Calculated properties

Compound & System & Theory & Remark & Result \\
\hline
H-covered Si(001)-2×1 & reaction GeH3(g) + H* → GeH4(g) (abstraction by a radical) at a surface Si atom, 2.36 nm² cell & HSE06-D3(BJ)//r2SCAN+rVV10 with a ωB97M-V cluster correction & r2SCAN+rVV10 missed its lab check on barriers; a barrierless path may exist & activation energy from the adsorbed state 0.23 eV; E_TS relative to the separated reactants -0.09 eV; E(TS) − E(adsorbed products) 0.31 eV; overall barrier for reaction and desorption, taken as the largest uphill energy difference from any earlier to any later state 0.23 eV \\
OH-terminated α-cristobalite SiO2(101) (4.9 single silanols/nm²) & etch step (*O)3SiF + HF(g) → (*O)2SiF2 + *OH (HF breaking the Si-O back bond), 1.63 nm² cell & rev-vdW-DF2//r2SCAN+rVV10 & r2SCAN+rVV10 missed its lab check on barriers & activation energy from the adsorbed state 1.50 eV; TS energy relative to separated reactants 0.88 eV; reverse barrier 0.64 eV \\